First-principles data

| crystal | symmetry | theory | remark | result |
|---|---|---|---|---|
| C24H24Cl2CuN8O10 | P-1 | r²SCAN+rVV10 | - | calculated minimum direct band gap 1.93 eV |
| InK4I5 | I4/mmm | r²SCAN + SOC | - | valence-band spin splitting 0.00 meV; VB spin-splitting coefficient α 0.00 eV Å; conduction-band spin splitting Δc 0.00 meV; conduction band spin splitting parameter αc 0.00 eV Å |
| Ga2IrLa5 | Pbam | DFT-r2SCAN | metallic, and in good metals electrons carry most of the heat | Pugh's ductility index (B/G) 2.71; vl 3.15 km s⁻¹; shear wave velocity 1.56 km s⁻¹; Debye-averaged speed of sound 1.76 km s⁻¹; T_Debye 169 K; lower limit of lattice thermal conductivity 0.36 W m-1 K-1 |
| PaOBrCl | R3m | r²SCAN+rVV10 | - | shortest Pa–O distance 2.21 Å; shortest O–Cl distance 2.96 Å; shortest Pa–Br distance 3.08 Å |
| HfTa2P | Cmcm | DFT-r2SCAN | - | resistivity–mean free path product along the worst axis 18.2 ×10⁻¹⁶ Ω m² |
| Tutton salt Tl2Cu(SO4)2·6H2O | - | DFT-HSE06 | - | calculated minimum direct band gap 4.34 eV; calculated electronic band gap Eg with SOC included 4.33 eV |
| Sn2AgLiCl6 | R3 | r²SCAN+rVV10 shifted to the HSE06 gap | - | refractive index for 589 nm light polarised normal to the c axis 2.07; refractive index at 589 nm for light polarized along c 2.02 |
| C17H15BrO3S | P-1 | DFT-HSE06 | - | calculated bandgap energy 4.2 eV |